crystal, case, method, phosphorus–oxygen distance for the 4 closest oxygen neighbors [Å], P–O bond-stretching force constant (4 nearest O neighbours) [eV/Å²]
zinc oxide, "P on the Zn site, in the q = +3 charge state", DFT (PBEsol), 1.58, 23.3